Calculated properties

| Formula | Symmetry | System | Method | Remark | Result |
|---|---|---|---|---|---|
| Ni6FeHf | No. 123 | ε_[001] = -1%, uniaxial | AM05 | - | D(E) averaged from about 0.2 eV below to about 0.2 eV above E_F 0.541 states/eV per atom; spin polarization near E_F -31.13 %; maximum local spin moment 2.969 Bohr magnetons |
| Fe2TiScC | No. 123 | - | DFT-PBEsol | doubtful | D(E) averaged from about 0.2 eV below to about 0.2 eV above E_F 1.284 states/eV per atom |
| NiIrZr2Ge4 | No. 6 | - | DFT-PBEsol | - | D(E) averaged from about 0.2 eV below to about 0.2 eV above E_F 0.357 states/eV per atom |
| AlCoRuMo | No. 47 | - | DFT (LDA) | - | D(E) averaged from about 0.2 eV below to about 0.2 eV above E_F 0.825 states/eV per atom; Fermi velocity averaged over the Fermi surface 3.286 10⁵ m/s; spin polarization near E_F 21.41 %; Hill-averaged shear modulus G_H 77.39 GPa; Young's modulus E in the Hill approximation 210.6 GPa; maximum local spin moment 1.036 Bohr magnetons |
| TiZrGe | No. 189 | pressure: 10 GPa | DFT (LDA) | - | D(E) averaged from about 0.2 eV below to about 0.2 eV above E_F 0.683 states/eV per atom |
| Pt7Zr | No. 225 | ε_[111] = -3%, uniaxial | DFT-PBEsol | - | D(E) averaged from about 0.2 eV below to about 0.2 eV above E_F 0.963 states/eV per atom; elastic strain energy 12.78 meV atom⁻¹; longitudinal stress in uniaxial tension (+) or compression (−) -8.846 GPa |
| In4BaGeSi2 | No. 123 | - | BEEF-vdW | - | D(E) averaged from about 0.2 eV below to about 0.2 eV above E_F 0.457 states/eV per atom |
| Ru2LaGe | No. 63 | - | DFT-r2SCAN | - | D(E) averaged from about 0.2 eV below to about 0.2 eV above E_F 0.611 states/eV per atom |